cubic NiAl (No. 221), freestanding 0.47-nm-diameter nanowire oriented along the [110] direction, 6 atoms per unit cell, composition Al3Ni3, T = 300 K, transport along the wire axis
functional: PBEsol on rescaled r2SCAN geometries
remark: not checked against measurements; functionals differ widely on its moments; its moments gain little, and may vanish with more k-points
ballistic conductance (Fermi level shifted by -0.2 eV): 2.87 G₀
ballistic conductance (Fermi level shifted by -0.1 eV): 2.44 G₀
ballistic conductance (Fermi level shifted by +0.1 eV): 4.32 G₀
ballistic conductance (Fermi level shifted by +0.2 eV): 3.66 G₀

Al-terminated θ-CuAl2(110) / 4 atomic planes of bcc W(110) / Al-terminated θ-CuAl2(110) junction, layers named in order from the bottom, domain matching 4:11:4 in surface cells, strain within 3%, close-packed rows offset in azimuth by 14° then 14° relative to the preceding layer
functional: LAK + Landauer transport
remark: the same calculation in r2SCAN missed its lab check on sharp joins of pure metals; an idealized interface; may not be converged; a lower structure may exist
specific resistance: 4.62 fΩ m²
mean electron reflection probability: 80.2 %
Landauer conductance per area: 0.1736 ×10¹⁵ S/m²

phosphorus-doped oxide (PSG) with 1 P per 8 Si (Si32P4O74 cell), one Ar atom, most stable site in a single supercell, center 3.26 Å from the nearest unperturbed host atom, shortest guest–host distance d(Ar–O) = 3.27 Å, static
functional: r2SCAN+rVV10
remark: the glass is a bond-switching model
harmonic wavenumber of the guest with the glass held still (highest mode): 70 cm-1
harmonic wavenumber of the guest with the glass held still (2nd highest mode): 60 cm-1
harmonic wavenumber of the guest with the glass held still (3rd highest mode): 30 cm-1

amorphous indium gallium oxide with an atomic In:Ga ratio of 1:1, In atom (bonded to 5 O; 3.96 Å from the defect) at interstitial H (charge -1; as a hydroxyl; nearest metals In at 2.4 Å, Ga at 2.5 Å, In at 2.5 Å, In at 2.7 Å and Ga at 3.0 Å)
functional: LAK on r2SCAN geometries
remark: such values missed their lab check, which had only other elements; a learned potential made the glass; metals trap two of the electrons, and in HSE06 such forms are almost never as stable as charge +1; includes a lasting rearrangement of the glass
quadrupole coupling C_Q of ¹¹⁵In: -350 MHz

MoO(CH2CHCH2) on the (110) surface of molybdenum precovered with 10.7 oxygen atoms per nm², 1.12 nm² of surface per periodic cell
functional: optB88-vdW//rev-vdW-DF2
remark: the same calculation in rev-vdW-DF2 missed its lab check on clean surfaces; the layer rearranges into a higher form than its reference, and a lower one may exist; the layer has a lower arrangement that the search missed
formation energy (against Mo(s), CH4(g), H2O(g) and H2(g)): 2.02 eV
change in adsorption energy from the clean surface (positive if weaker): 1.64 eV

amorphous indium zinc oxide with an atomic In:Zn ratio of 1:2, Zn atom (bonded to 5 O; 3.86 Å from the defect) at an O vacancy holding one H (charge -1; as H on metal; the missing O was bonded to 1 In and 3 Zn; nearest metals In at 1.9 Å, Zn at 1.9 Å, Zn at 2.3 Å, Zn at 2.4 Å and Zn at 3.6 Å)
functional: DFT (r2SCAN)
remark: such values missed their lab check; a learned potential made the glass; it may ionize in a larger cell; metals trap two of the electrons, and in HSE06 such forms are almost never as stable as charge +1; the sign means little, as η is near 1
quadrupole coupling C_Q of ⁶⁷Zn: -14.2 MHz
field-gradient asymmetry η: 0.93

polar orthorhombic (Pca21) HfO2, (101) film at 0% biaxial strain, single domain, axis 1 the long one and 3 along the polarization as counted from fluorite
functional: r2SCAN+rVV10
remark: not checked against measurements
elastic constant C11: 414 GPa
elastic constant C22: 420 GPa
elastic constant C33: 408 GPa
elastic constant C23: 135 GPa
elastic constant C13: 121 GPa
elastic constant C12: 160 GPa

underdense amorphous InGaZnO4 of density 5.53 g/cm³, O atom (bonded to 1 In, 1 Ga and 1 Zn; 3.11 Å from the defect) at an O vacancy holding one H (charge -1; as H on metal; the missing O was bonded to 1 In, 1 Ga and 2 Zn; nearest metals Ga at 1.9 Å, Zn at 2.0 Å, In at 2.2 Å, Zn at 2.7 Å and Ga at 3.5 Å)
functional: DFT (r2SCAN)
remark: not checked against measurements; a learned potential made the glass; it may ionize in a larger cell; metals trap two of the electrons, and in HSE06 such forms are almost never as stable as charge +1; without the cell's charged background, about 0.2 eV higher per unit of positive charge; with the core hole its sign may differ
initial-state O 1s binding-energy shift (relative to its element's mean in the defect-free film): 0.00 eV
initial-state O 1s binding-energy shift (relative to the same atom without the defect): 0.02 eV

clean Si(001)-2×1, reaction AsH2C(CH3)3(g) → AsHC(CH3)3* + H* (dissociative adsorption) at neighbouring atoms of two dimers in one row (bare Ge and bare Ge), 2.36 nm² cell
functional: r2SCAN+rVV10
remark: not checked against measurements; the path was followed in a higher electronic state
reaction energy (from the separated reactants to the product): -1.87 eV

gaseous diethylzinc (ZnEt2), Zn atom (bonded to 2 C), isolated molecule
functional: r2SCAN ΔSCF on r2SCAN+rVV10 geometries
remark: its lab check passed, but lacked some of these elements; its calibration, in a metal, may not carry over
core-level Zn 2p3/2 binding energy (from the vacuum level, calibrated to one measured line): 1028.42 eV

H_i defect in amorphous In-Ga-Zn oxide, cation ratio In:Ga:Zn = 2:2:1
functional: HISS
remark: a learned potential made the glass; not checked against measurements
standard deviation over samples of the transition level (+1/-1, between each charge's most stable site, counting only the hydride at -1): 0.12 eV

clean RuAl(110), surface Al atom (bonded to 6 Ru and 2 Al, and to N and Ta of the adsorbate; 0.2 Å above the adsorbate-free surface's top heavy atom) beside reacted Ta(NMe2)5 (split into C8H24N4Ta (on Al and Ru), C2H5N (on Al and Ru) and H (on Ru)), θ = 1.00 nm⁻²
functional: PBEsol ΔSCF on r2SCAN+rVV10 geometries
remark: its lab check passed, but had no case like this; its calibration, in a metal, may not carry over; other products may be lower
core-level Al 2p3/2 binding energy (from the Fermi level, calibrated to one measured line): 72.57 eV

the gas-phase dissociative electron attachment e⁻ + GeMe(OH)2 → GeMe(OH)⁻ + OH
functional: ωB97M-V//ωB97X-D3(BJ)
remark: not checked against measurements
thermochemical threshold energy at 0 K: 2.44 eV

Au (Fm-3m), free-standing 0.24 nm thick (111) film, 1 atomic layer, 300 K, current along [10-1]
functional: PBEsol on rescaled r2SCAN geometries
remark: not checked against measurements
ballistic conductance per width: 3.18 G₀/nm
ballistic conductance per cross-sectional area: 1.05 ×10¹⁵ S/m²
ratio to the bulk's ballistic conductance per area: 1.14
ratio to the bulk's conductivity (at the same constant relaxation time): 1.32

ZnO (P63mc) with F on 2.78% of the O sites (1.2×10²¹ cm⁻³), periodic array of neutral dopants, at the undoped r2SCAN lattice, no spin-orbit coupling
functional: DFT (r2SCAN)
remark: not checked against measurements
Fermi level above the conduction band edge (undoped host with as many electrons in jellium): 1.222 eV

reaction Ti(CH3CH(CH3)O)(CH3C(CH3)O)* → Ti(CH3CH(CH3)O)* + CH3C(CH3)O* on Si-terminated C54-TiSi2(111)
functional: harmonic transition-state theory on r2SCAN+rVV10//rev-vdW-DF2
remark: the same calculation in rev-vdW-DF2 missed its lab check on barriers; the barrier may be too low, as DFT didn't follow the whole path
log10 of the forward rate constant in s⁻¹ (200 °C): 4.3
log10 of the forward rate constant in s⁻¹ (300 °C): 5.9
log10 of the forward rate constant in s⁻¹ (400 °C): 7.0
log10 of the backward rate constant in s⁻¹ (300 °C, per site at unit coverages): 7.8

aqueous conversion of [Fe(HP2O7)(OH)(H2O)3]⁻ (octahedral, sextet, ligand bound by 2 phosphoryl O, protonated at phosphoryl O) to [Fe(H2P2O7)(OH)2(H2O)2]⁻ (octahedral, sextet, ligand bound by 2 phosphoryl O, protonated at phosphoryl O ×2), balanced by liquid water; ligand, in any protonation state: pyrophosphate
functional: LC-ωPBE-D3(BJ)/SMD//B3LYP-D4 with no outer waters
remark: not checked against measurements
standard Gibbs energy change at 25 °C: 5.6 kJ/mol

wurtzite ZnO (P63mc), Si migration by the vacancy mechanism, path: the lowest for long-range travel within one plane, on Zn's site, paired with a vacancy of Zn, charge 0
functional: DFT (PBEsol)
remark: not checked against measurements
migration barrier: 2.27 eV

amorphous SiO2 film surface with an areal OH density of 4.1/nm², reaction [C2H3O2]* + AlMe3 → Me* + [C2H3O2]AlMe2 (AlMe3 = trimethylaluminium) at a full inhibitor layer of acetic acid (bound by AcOH + OH* → C2H3O2* + H2O; 3.4 per nm²), 1.45 nm² surface unit cell, gas-phase pressure of 10 Pa
functional: transition-state theory on ωB97M-V//r2SCAN+rVV10
remark: not checked against measurements; from a constrained structure, not a true saddle; one patch of a glass that a learned potential made; the slab has a lower form; with estimated vibrations
log10 of the net rate per site in s⁻¹, ignoring competing reactions (150 °C): -1.4
log10 of the net rate per site in s⁻¹, ignoring competing reactions (250 °C): -1.3
log10 of the net rate per site in s⁻¹, ignoring competing reactions (350 °C): -1.3

hexagonal C (No. 194), graphite-type structure, uniaxial tension along [2-1-10], all other stress components relaxed
functional: r2SCAN+rVV10
strain energy (at 1% tensile strain): 2.8 meV/atom
strain energy (at 2.5% tensile strain): 17.4 meV/atom
strain energy (at 5% tensile strain): 66.8 meV/atom
strain energy (at 7.5% tensile strain): 143.2 meV/atom
strain energy (at 10% tensile strain): 242.5 meV/atom
strain energy (at 12.5% tensile strain): 360.5 meV/atom

ethylenediamine-mediated aqueous Si–N bond hydrolysis in the Si(NHSiH3)2F-NHSiH3 cluster model of SiN_x, microsolvated by 3 additional waters, etchant at 1 mol L⁻¹, second alternative to the lowest-energy path found, associative mechanism
functional: LC-ωPBE-D3(BJ)/SMD//B3LYP-D4
remark: this method missed its lab check; ωB97M-V's Si-N barriers are far below those from measured etch rates
Gibbs energy barrier at 25 °C (largest rise from the reactants or any minimum reached first): 50.1 kJ/mol

wurtzite Al0.75Sc0.25N with Si on 6.25% of the cation sites and compensating vacancies on 2.08% of the cation sites, (0001) film at +3% biaxial strain, one quasi-random Al32Sc12Si3N48 cell
functional: r2SCAN+rVV10
density: 3.266 g/cm³
effective polar phonon frequency (perpendicular to c): 581 cm-1
effective polar phonon frequency (along c): 453 cm-1

non-crystalline In–Ga–Zn oxide with [In]:[Ga]:[Zn] = 2:1:1, O atom (bonded to 4 In at 2.10 to 2.30 Å), defect-free, melt-quenched sample 7
functional: HSE06 on r2SCAN geometries
remark: such values missed their lab check; a learned potential made the glass
quadrupole coupling C_Q of ¹⁷O: -2.42 MHz

wurtzite AlN, Ge_{Al} defect, overall spin moment 0 μB when the defect charge is +1, 1 μB when it is 0
functional: DFT (r2SCAN)
remark: one charge is never the lowest (negative U); such values missed their lab check
relaxation energy (charge +1, from the geometry of charge 0): 1.51 eV
Huang Rhys factor (charge +1, from the geometry of charge 0): 28
effective phonon energy (charge +1, along the +1/0 configuration coordinate): 49 meV
effective phonon energy (charge 0, along the +1/0 configuration coordinate): 42 meV
emission width at 0 K (hole capture at charge 0): 0.67 eV

non-crystalline In–Ga–Zn oxide with [In]:[Ga]:[Zn] = 3:1:1, O atom (bonded to 2 In, 1 Ga and 1 Zn at 1.89 to 2.39 Å), defect-free, melt-quenched sample 1
functional: r2SCAN with semicore states
remark: such values missed their lab check; a learned potential made the glass
quadrupole coupling C_Q of ¹⁷O: -3.44 MHz

reaction Ti(CH3CH(CH3)O)4(NH2)* → Ti(CH3CH(CH3)O)4(NH)* + H* on N/Ti-terminated TiN(100)
functional: rev-vdW-DF2
remark: this method missed its lab check
activation barrier from the adsorbed reactant: 1.37 eV

Ge(100)-(2×1), with one H on each dimer atom, reaction Ge-H* + SnCl4 → Ge-SnCl3* + HCl, 1.28 nm² cell
functional: rev-vdW-DF2//r2SCAN+rVV10
remark: not checked against measurements
reaction energy (from the separated reactants to the separated products): -0.64 eV

adsorbate-free Cu (111) facet, C atom (in C4FeO4; bonded to O and Fe; one of 2 alike) of reacted Fe(CO)5 (split into C4FeO4 (on Cu) and CO (on Cu)), θ = 1.14 nm⁻²
functional: r2SCAN on r2SCAN+rVV10 geometries
remark: other products may be lower
Bader charge of C (ground state): 0.92 e
Bader charge of C (with the core hole, counting its charge): 0.28 e
adsorbate's gain of Bader electrons with the core hole (which overstates the charge transfer): 0.86

A-La2O3, C_{O} defect, lowest-energy structure taken separately for each charge
functional: hybrid DFT (HSE06)
remark: the supercell may bias an open shell's anisotropy; not checked against measurements
change in formation energy at a hydrostatic volume change of -1.5% (charge -1, Fermi level at the valence band top): 96 meV
change in formation energy at a hydrostatic volume change of +1.5% (charge -1, Fermi level at the valence band top): -93 meV
change in formation energy at -2% biaxial strain in the (001) plane (charge -1, Fermi level at the valence band top): 43 meV
change in formation energy at +2% biaxial strain in the (001) plane (charge -1, Fermi level at the valence band top): -168 meV
change in formation energy at -1% strain under uniaxial stress along [100] in the most favourable orientation (charge -1, Fermi level at the valence band top): -27 meV
change in formation energy at +1% strain under uniaxial stress along [100] in the most favourable orientation (charge -1, Fermi level at the valence band top): -24 meV

cubic BAs (No. 216), N_{As} defect, zero net charge
functional: hybrid DFT (HSE06)
distance from N to B (the 4 nearest B): 1.72 Å
stretching force constant between N and B (the 4 nearest B): 2.6 eV/Å²

clean NiO(100), etch step CF4(g) → CF3 (on 1 Ni and 1 O) + F (on 1 Ni) (CF4 breaking its C-F bond), simulation cell with a 1.38 nm² cross-section parallel to the surface
functional: transition-state theory on rev-vdW-DF2//r2SCAN+rVV10
remark: not checked against measurements; its electronic state is in doubt; no Hubbard U
log10 of the rate of crossing the barrier in s⁻¹ (from the gas at 1 Torr, per free site, 25 °C): -29.6
log10 of the rate of crossing the barrier in s⁻¹ (from the gas at 1 Torr, per free site, 250 °C): -15.5
log10 of the rate of crossing the barrier in s⁻¹ (from the gas at 1 Torr, per free site, 600 °C): -7.8
log10 of the rate constant of crossing the barrier in s⁻¹ (from the adsorbed state, 25 °C): -21.5
log10 of the rate constant of crossing the barrier in s⁻¹ (from the adsorbed state, 250 °C): -6.7

Si-Si cleavage step of a-Si etching by aqueous HF2⁻ (modeled at SiH2-SiH2 in the ring cluster SiH2(SiH2)4), 3 extra explicit H2O, [etchant] = 1 M, associative pathway
functional: ωB97M-V/SMD//B3LYP-D4
remark: this method missed its lab check; the change with temperature is unreliable; rough, as its top isn't a saddle
Gibbs energy barrier at 80 °C (largest rise from the reactants or any minimum reached first): 88.2 kJ/mol
log10 of the Eyring rate per bond in s⁻¹ (80 °C, 1 mol/L of etchant): -0.2